Calculated properties

formula & symmetry & system & theory & remark & result \\
\hline
otherwise H-passivated (110) surface of Si & - & band of the Si-Si stretch of SiH2 bonded to two Si (mixed with the Si-Si stretch of SiH3 bonded to Si; motion of the slab's own bonds; one mode per cell) at the reacting site after the step Si2H6(g) → Si2H5* + H* (at two bonded surface atoms (bare Si and bare Si)), 1.3 nm² supercell & rev-vdW-DF2 & the product may have lower forms & ω_harm 471 cm⁻¹ \\
monoclinic hafnium oxide & - & C_O–H_i pair, charge -1, at a 4-fold site of O, C1 symmetry, local vibrational mode: the 2nd highest of 2, a bend or wag of H across its bond to C & r2SCAN & - & harmonic vibrational wavenumber 1101 cm⁻¹ \\
α-cristobalite SiO2(101) with 4.9 single silanols per nm² & - & band of the Si-O stretch of OH bonded to Si (mixed with the bend of OH bonded to Si; motion of the slab's own bonds; 3 modes per cell) at the reacting site before the step O-H* + SiMe2(NMe2)2 → O-SiMe2(NMe2)* + HNMe2, 1.6 nm² cell & PBEsol & such values missed their lab check in r2SCAN+rVV10 & intensity-weighted band center in the harmonic approximation 893 cm⁻¹ \\
β-Si3N4(0001) (NH2: 6.0 nm⁻², NH: 6.0 nm⁻²) & - & band of the rock of CH3 bonded to C (mixed with the C-C stretch of CH2 bonded to C and Si; C-C stretch of CH3 bonded to C; the lower in wavenumber of 2 such; one mode per cell) at the reacting site after the step N-H* + Si(nPr)Cl3 → N-Si(nPr)Cl2* + HCl, 1.5 nm² supercell & PBEsol & such values missed their lab check in r2SCAN+rVV10; the product may have lower forms & ω_harm 889 cm⁻¹ \\
gaseous PHBr2⁻ & - & doublet, anion of: dibromophosphine & ωB97X-D3(BJ) & - & ω_harm (mode 1 of 6, numbered by increasing wavenumber) 30 cm⁻¹; ω_harm (mode 2 of 6, numbered by increasing wavenumber) 162 cm⁻¹; ω_harm (mode 3 of 6, numbered by increasing wavenumber) 184 cm⁻¹; ω_harm (mode 4 of 6, numbered by increasing wavenumber) 185 cm⁻¹; ω_harm (mode 5 of 6, numbered by increasing wavenumber) 929 cm⁻¹; ω_harm (mode 6 of 6, numbered by increasing wavenumber) 2494 cm⁻¹ \\
wurtzite gallium nitride & P6_3mc & Ca_Ga–P_N pair, charge +1, C1 symmetry, local vibrational mode: the 3rd highest of 3, in a phonon gap & HSE06 at r2SCAN's lattice & its lab check passed, but had no case like this & harmonic vibrational wavenumber 445 cm⁻¹ \\
alpha-alumina & R-3c & C_Al–O_i pair, charge -3, C1 symmetry, local vibrational mode: the 2nd highest of 3, mainly a stretch of O-C & r2SCAN & its lab check passed, but had no case like this & harmonic vibrational wavenumber 1553 cm⁻¹; harmonic wavenumber ν̃ with the defect's carbon-12 atom replaced by carbon-13 1515 cm⁻¹; harmonic wavenumber after ¹⁶O → ¹⁸O isotopic substitution of the defect's oxygen 1550 cm⁻¹; ω_harm (¹⁶O→¹⁸O, one O at 1.27 Å from defect C) 1525 cm⁻¹ \\
bare Ru(0001) surface & - & band of the bend of CH bonded to two C and Ru (the 6th highest in wavenumber of 7 such; 2 modes per cell) at the reacting site after the step aniline → NHPh* + H* (aniline dissociates at a bond to H), 1.0 nm² supercell & rev-vdW-DF2 & such values missed their lab check in r2SCAN+rVV10; the product may have lower forms & intensity-weighted band center in the harmonic approximation 848 cm⁻¹ \\
beta-gallium oxide & C2/m & P_Ga defect, charge +2, at a 4-fold site of Ga, Cs symmetry, local vibrational mode: the highest of 4 & RPBE at r2SCAN's lattice & its lab check passed, but had no case like this & harmonic vibrational wavenumber 986 cm⁻¹ \\
H-covered Ge(001)-2×1, with its top layer of Si & - & band of the bend of H bonded to two Si (mixed with the bend of SiH bonded to two Ge; the higher in wavenumber of 2 such; one mode per cell) at the reacting site after the step H* + H* → H2(g) (with both atoms from the first of two neighbouring top atoms that aren't dimerised (SiH-H and SiH-H); each site atom also has an outer H), 2.6 nm² supercell & PBEsol & the product may have lower forms & ω_harm 724 cm⁻¹ \\
gaseous SnH3⁺ & - & singlet, cation of: tin trihydride & ωB97X-D3(BJ) & - & ω_harm (mode 1 of 6, numbered by increasing wavenumber) 689 cm⁻¹; ω_harm (mode 2 of 6, numbered by increasing wavenumber) 698 cm⁻¹; ω_harm (mode 3 of 6, numbered by increasing wavenumber) 698 cm⁻¹; ω_harm (mode 4 of 6, numbered by increasing wavenumber) 2067 cm⁻¹; ω_harm (mode 5 of 6, numbered by increasing wavenumber) 2103 cm⁻¹; ω_harm (mode 6 of 6, numbered by increasing wavenumber) 2103 cm⁻¹ \\
gaseous NbI3⁺ & - & doublet, cation of: niobium triiodide & ωB97X-D3(BJ) & - & ω_harm (mode 2 of 6, numbered by increasing wavenumber) 50 cm⁻¹; ω_harm (mode 3 of 6, numbered by increasing wavenumber) 51 cm⁻¹; ω_harm (mode 4 of 6, numbered by increasing wavenumber) 203 cm⁻¹; ω_harm (mode 5 of 6, numbered by increasing wavenumber) 344 cm⁻¹; ω_harm (mode 6 of 6, numbered by increasing wavenumber) 344 cm⁻¹ \\
gaseous Al(OH2)⁻ & - & singlet, rearranged, anion of: aquaaluminium & ωB97X-D3(BJ) & - & ω_harm (mode 1 of 6, numbered by increasing wavenumber) 503 cm⁻¹; ω_harm (mode 2 of 6, numbered by increasing wavenumber) 610 cm⁻¹; ω_harm (mode 3 of 6, numbered by increasing wavenumber) 657 cm⁻¹; ω_harm (mode 4 of 6, numbered by increasing wavenumber) 792 cm⁻¹; ω_harm (mode 5 of 6, numbered by increasing wavenumber) 1449 cm⁻¹; ω_harm (mode 6 of 6, numbered by increasing wavenumber) 3909 cm⁻¹ \\
gaseous ScCl2I⁺ & - & doublet, cation of: dichloroiodoscandium & ωB97X-D3(BJ) & - & ω_harm (mode 1 of 6, numbered by increasing wavenumber) 45 cm⁻¹; ω_harm (mode 2 of 6, numbered by increasing wavenumber) 75 cm⁻¹; ω_harm (mode 3 of 6, numbered by increasing wavenumber) 79 cm⁻¹; ω_harm (mode 4 of 6, numbered by increasing wavenumber) 234 cm⁻¹; ω_harm (mode 5 of 6, numbered by increasing wavenumber) 437 cm⁻¹; ω_harm (mode 6 of 6, numbered by increasing wavenumber) 527 cm⁻¹ \\
hydroxylated (-111) face of monoclinic-phase ZrO2 with bridge-bonded OH at an areal density of 4.5 nm⁻² & - & gain peak (mostly the symmetric C-H stretch of CH3 bonded to Si) in the infrared difference spectrum (after less before, reacting groups only, field normal to the surface, 20 cm-1 line width) of the step O-H* + SiMe3(NMe2) → O-SiMe3* + HNMe2, 1.3 nm² supercell & r2SCAN+rVV10 & such values missed their lab check in r2SCAN+rVV10; the product may have lower forms & ω_harm 3005 cm⁻¹ \\
gaseous WHCl⁻ & - & sextet, anion of: chlorohydridotungsten & ωB97X-D3(BJ) & - & ω_harm (mode 1 of 4, numbered by increasing wavenumber) 200 cm⁻¹; ω_harm (mode 2 of 4, numbered by increasing wavenumber) 204 cm⁻¹; ω_harm (mode 3 of 4, numbered by increasing wavenumber) 270 cm⁻¹; ω_harm (mode 4 of 4, numbered by increasing wavenumber) 1602 cm⁻¹ \\
gaseous BHF⁻ & - & singlet, anion of: fluorohydridoboron & ωB97X-D3(BJ) & - & ω_harm (mode 1 of 3, numbered by increasing wavenumber) 982 cm⁻¹; ω_harm (mode 2 of 3, numbered by increasing wavenumber) 1093 cm⁻¹; ω_harm (mode 3 of 3, numbered by increasing wavenumber) 1973 cm⁻¹ \\
AlN(10-10) with NH2 and H coadsorbed one per site on all first-layer Al and N atoms respectively & - & band of the Hf-Cl stretch of Cl bonded to Hf (one mode per cell) at the reacting site after the step N-H* + HfCl4 → N-HfCl3* + HCl, 0.9 nm² supercell & HSE06-D3(BJ) & the product may have lower forms; less sure, as it couples to atoms that were held & ω_harm 359 cm⁻¹ \\
hydrogen-terminated Si0.5Ge0.5(100) (2×1 reconstruction, one hydrogen atom at each end of every dimer) & - & band of the bend of SiH bonded to three Ge (2 modes per cell) at the reacting site before the step Si-H* + SiMe3(NMe2) → Si-SiMe3* + HNMe2, 1.2 nm² supercell & PBEsol & one random arrangement of the alloy & intensity-weighted band center in the harmonic approximation 573 cm⁻¹ \\
4H-SiC(0001), with one H on each top Si atom & - & band of the antisymmetric C-H stretch of CH3 bonded to Si (6 modes per cell) at the reacting site after the step Si-H* + SiMe3(NMe2) → Si-SiMe3* + HNMe2, 1.0 nm² cell & r2SCAN+rVV10 & the product may have lower forms & intensity-weighted band center in the harmonic approximation 3101 cm⁻¹; band position with Morse anharmonic correction 2973 cm⁻¹; harmonic frequency with H replaced by D 2291 cm⁻¹ \\
gaseous IrO3 & - & name: iridium trioxide & ωB97X-D3(BJ) & - & ω_harm (mode 1 of 6, numbered by increasing wavenumber) 155 cm⁻¹; ω_harm (mode 2 of 6, numbered by increasing wavenumber) 228 cm⁻¹; ω_harm (mode 3 of 6, numbered by increasing wavenumber) 318 cm⁻¹; ω_harm (mode 4 of 6, numbered by increasing wavenumber) 809 cm⁻¹; ω_harm (mode 5 of 6, numbered by increasing wavenumber) 975 cm⁻¹; ω_harm (mode 6 of 6, numbered by increasing wavenumber) 1015 cm⁻¹ \\